Simulation summary

Compound, Case, Functional, Remark, Quadrupole coupling C_Q of ⁷¹Ga [MHz]
amorphous InGaZnO4, "Ga atom (bonded to 5 O; to 4 O without the defect; 3.93 Å from the defect) at interstitial H (charge -1; as a hydroxyl; nearest metals Zn at 2.4 Å, In at 2.6 Å, In at 2.6 Å, Zn at 2.8 Å and In at 3.2 Å)", HSE06 on r2SCAN geometries, "such values missed their lab check; a learned potential made the glass; it may ionize in a larger cell; metals trap two of the electrons, and in HSE06 such forms are almost never as stable as charge +1; includes a lasting rearrangement of the glass; the sign means little, as η is near 1", -17.9